With PET-OMAD-S (machine-learned potential), we obtain for ordered Sn₀.₅Ge₀.₅ (space group Fmmm, #69) (under +0.75% shear between [010] and [100]) a lowest Γ-point phonon frequency excluding acoustic modes (imaginary reported as negative) of 42.91 cm-1.
With PBEsol, we obtain for MgZnSSe (space group P3m1) a lowest Γ-point phonon frequency excluding acoustic modes (imaginary reported as negative) of 58.80 cm-1.
With PBE, we obtain for ordered Cd₀.₅Mg₀.₅S (space group P3m1, #156) a lowest Γ-point phonon frequency excluding acoustic modes (imaginary reported as negative) of 64.04 cm-1.
With r2SCAN, we obtain for ordered MgSe₀.₅Te₀.₅ (space group R3m, #160) a lowest Γ-point phonon frequency excluding acoustic modes (imaginary reported as negative) of 50.18 cm-1.
With SevenNet-0 (machine-learned potential), we obtain for BaCa2PbO (space group P4/mmm) (+1% biaxial strain in the (100) plane, other dimensions held) a lowest Γ-point phonon frequency excluding acoustic modes (imaginary reported as negative) of 21.60 cm-1.
With PBE, we obtain for β′-MgAg ((001) in-plane biaxial strain of +3%, no out-of-plane cell relaxation) a lowest Γ-point phonon frequency excluding acoustic modes (imaginary reported as negative) of 171.1 cm-1.
With MACE-MPA-0 (machine-learned potential), we obtain for Co1 Ru1 Si2 (space group P2₁, #4) a lowest Γ-point phonon frequency excluding acoustic modes (imaginary reported as negative) of 135.0 cm-1.
With MEAM (force field), we obtain for Co1 Cr1 Fe2 Ni8 (space group P4/mmm, #123) a lowest Γ-point phonon frequency excluding acoustic modes (imaginary reported as negative) of 101.7 cm-1.
Calculations on Ba3 O9 Sn1 Ti2 (space group Cmm2, #35) with SevenNet-l3i5 (machine-learned potential) yield a lowest Γ-point phonon frequency excluding acoustic modes (imaginary reported as negative) of 76.12 cm-1.
With MACE-MPA-0 (machine-learned potential), we obtain for Cu2 Hf1 Sc1 (space group P4/mmm, #123) (+1% uniaxial deformation along [100]) a lowest Γ-point phonon frequency excluding acoustic modes (imaginary reported as negative) of 94.58 cm-1.
With non-SCC DFTB (tight binding), we obtain for coesite (SiO₂) a lowest Γ-point phonon frequency excluding acoustic modes (imaginary reported as negative) of 76.04 cm-1.
Calculations on Cd1 Mg1 S4 Zn2 (space group Pm, #6) with PBE yield a lowest Γ-point phonon frequency excluding acoustic modes (imaginary reported as negative) of 56.75 cm-1.
With PBE, we obtain for wurtzite GaN (space group P63mc) a lowest Γ-point phonon frequency excluding acoustic modes (imaginary reported as negative) of 137.4 cm-1.
Calculations on ordered HgS₀.₅Te₀.₅ (space group R3m, #160) (constrained to the Cd₂STe lattice) with Stillinger-Weber (force field) yield a lowest Γ-point phonon frequency excluding acoustic modes (imaginary reported as negative) of 45.12 cm-1.
With MACE-MPA-0 (machine-learned potential), we obtain for ordered Al₀.₇₅In₀.₂₅ (space group Pm3̄m, #221) a lowest Γ-point phonon frequency excluding acoustic modes (imaginary reported as negative) of 100.2 cm-1.
Calculations on Al2 Ga1 In1 N4 (space group P4̄2m, #111) with PBE yield a lowest Γ-point phonon frequency excluding acoustic modes (imaginary reported as negative) of 152.1 cm-1, an average ε_∞ of 5.756 and a static refractive index n(0) averaged over directions of 2.399.
Calculations on N1 Sc1 (space group P6₃mc, #186) (constrained to the InN lattice) with RPBE yield a lowest Γ-point phonon frequency excluding acoustic modes (imaginary reported as negative) of 166.9 cm-1.
Calculations on Cd1 Co3 O4 (space group P3m1, #156) with PET-OMat-S (machine-learned potential) yield a lowest Γ-point phonon frequency excluding acoustic modes (imaginary reported as negative) of 41.31 cm-1.
With MEAM (force field), we obtain for CuAu-type PtNi (at p = 8 GPa) a lowest Γ-point phonon frequency excluding acoustic modes (imaginary reported as negative) of 198.4 cm-1.
With SevenNet-0 (machine-learned potential), we obtain for ordered Ge₂.₅Sn₀.₅N₄ (space group F4̄3m, #216) a lowest Γ-point phonon frequency excluding acoustic modes (imaginary reported as negative) of 134.4 cm-1.
With MACE-MPA-0 (machine-learned potential), we obtain for Cd1 Li2 Pb1 (space group Fm3̄m, #225) a lowest Γ-point phonon frequency excluding acoustic modes (imaginary reported as negative) of 62.41 cm-1.
With PET-OMAD-S (machine-learned potential), we obtain for anatase-type ZrO₂ (space group I4₁/amd, #141) a lowest Γ-point phonon frequency excluding acoustic modes (imaginary reported as negative) of 119.8 cm-1.
Calculations on P1 Pd1 Pt1 (space group P6̄2m, #189) with PET-OMat-S (machine-learned potential) yield a lowest Γ-point phonon frequency excluding acoustic modes (imaginary reported as negative) of -64.87 cm-1.
Calculations on PtCu2 (space group P-3m1) (+0.5% biaxial strain in the (0001) plane) with EAM (force field) yield a lowest Γ-point phonon frequency excluding acoustic modes (imaginary reported as negative) of 71.08 cm-1.
Calculations on B2 Hf1 Sc1 (space group Pmc2₁, #26) with PET-MAD-S 1.6 (machine-learned potential) yield a lowest Γ-point phonon frequency excluding acoustic modes (imaginary reported as negative) of 112.4 cm-1.
With PBEsol, we obtain for ordered NiGe₀.₄Si₀.₆ (space group P4/mmm, #123) a lowest Γ-point phonon frequency excluding acoustic modes (imaginary reported as negative) of -27.43 cm-1.
With PBEsol, we obtain for Bi1 Na1 (space group P4/mmm, #123) (at p = 1 GPa) a lowest Γ-point phonon frequency excluding acoustic modes (imaginary reported as negative) of 110.0 cm-1.
Calculations on t-HfO₂ (at p = 3 GPa) with PET-OMat-S+D3(BJ) (machine-learned potential) yield a lowest Γ-point phonon frequency excluding acoustic modes (imaginary reported as negative) of 98.27 cm-1.
Calculations on Al2 In1 Sb3 (space group I4̄m2, #119) with LDA yield a lowest Γ-point phonon frequency excluding acoustic modes (imaginary reported as negative) of 47.19 cm-1.
Calculations on cinnabar-type HgSe (space group P3₂21, #154) (+0.75% equibiaxial strain in (0001)) with PBE+D3(BJ) yield a lowest Γ-point phonon frequency excluding acoustic modes (imaginary reported as negative) of 28.88 cm-1.
With PBEsol, we obtain for Br4 Cl2 Li2 Sn1 (space group I4/mmm, #139) a lowest Γ-point phonon frequency excluding acoustic modes (imaginary reported as negative) of -180.1 cm-1, an average ε_∞ of 3.661 and a static refractive index n(0) averaged over directions of 1.913.
With PW91+U, we obtain for a freestanding sheet of F2 Ni1 a lowest Γ-point phonon frequency excluding acoustic modes (imaginary reported as negative) of 290.9 cm-1.